Q: What does transition-state theory on RPBE//r2SCAN+rVV10 give for the etch step (*O)SiF3 + HCl(g) → *OH + SiClF3(g) (HCl breaking the last Si-O back bond; once the site has reacted with 2 HF) on SiO₂ (amorphous, F coverage 4.1 nm⁻²) (initial d(Si-F) = 1.56, 1.57, 1.57 Å and d(Si-O) = 1.60 Å at the reacting Si, 1.60 Å bond broken, cell area 1.45 nm²) (remark: r2SCAN+rVV10 missed its lab check on barriers; one patch of a glass that a learned potential made; one site of one small amorphous model; the surface is metastable, as it has a lower form)?
A: The log base 10 of the number of barrier crossings per second per open site from the gas at 25 °C and 1 Torr is -30.8, the log base 10 of the number of barrier crossings per second per open site from the gas at 250 °C and 1 Torr is -16.8 and the log base 10 of the number of barrier crossings per second per open site from the gas at 600 °C and 1 Torr is -9.2.

Task: estimate the transition-state theory on r2SCAN+rVV10 result for the etch step (*O)Si(OH)3 + H2O(g) → *OH + Si(OH)4(g) (H2O breaking the last Si-O back bond; once the site has reacted with 2 H2O) on a-Si₂N₂O slab carrying 1.7 NH₂, 3.4 OH and 3.4 NH per nm² of surface (initial coordination shell of the reacting Si: 4 O at 1.62, 1.63, 1.63 and 1.68 Å, scissile bond 1.68 Å, supercell area 1.18 nm²) (remark: this method missed its lab check on barriers; a higher saddle may lie on the way; its edge-sharing tetrahedra may be unusually reactive; one patch of a glass that a learned potential made; one site of one small amorphous model; the surface is metastable, as it has a lower form).
Answer: log base 10 of the number of barrier crossings per second per open site from the gas at 25 °C and 1 Torr -8.9, log base 10 of the number of barrier crossings per second per open site from the gas at 250 °C and 1 Torr -4.3, log base 10 of the number of barrier crossings per second per open site from the gas at 600 °C and 1 Torr -1.7, log10 of the rate constant in s⁻¹ for reaction from the adsorbed state at 25 °C -8.1, log10 of the rate constant in s⁻¹ for reaction from the adsorbed state at 250 °C 0.7 and log10 of the rate constant in s⁻¹ for reaction from the adsorbed state at 600 °C 5.4

Q: What does transition-state theory on HSE06-D3(BJ)//r2SCAN+rVV10 give for the etch step (*Ge)GeF3 + H(g) → *Ge• + GeHF3(g) (H• breaking the last Ge-Ge back bond; once the site has reacted with 2 F2) on F-terminated Ge(110) with one F per top-layer Ge atom (1.36 nm² slab cell) (remark: this method missed its lab check on barriers; a barrierless path may exist; its electronic state is in doubt; semilocal DFT tends to lower or remove radicals' barriers)?
A: The log10 of the rate in s⁻¹ at which a free site reacts over the barrier with the gas at 1 Torr, 25 °C is -5.7, the log10 of the rate in s⁻¹ at which a free site reacts over the barrier with the gas at 1 Torr, 250 °C is -1.0 and the log10 of the rate in s⁻¹ at which a free site reacts over the barrier with the gas at 1 Torr, 600 °C is 1.4.

Q: What does transition-state theory on RPBE//r2SCAN+rVV10 give for the etch step *AlCl + HF(g) → *AlCl-F + H (on 1 O) (HF splitting its H-F bond) on chlorinated α-Al2O3(0001), with 5.1 terminal Cl and 5.1 bridging OH per nm² (1.37 nm² cell) (remark: not checked against measurements; the saddle may be that of another motion)?
A: The log base 10 of the number of barrier crossings per second per open site from the gas at 25 °C and 1 Torr is -5.1, the log base 10 of the number of barrier crossings per second per open site from the gas at 250 °C and 1 Torr is -1.9 and the log base 10 of the number of barrier crossings per second per open site from the gas at 600 °C and 1 Torr is -0.2.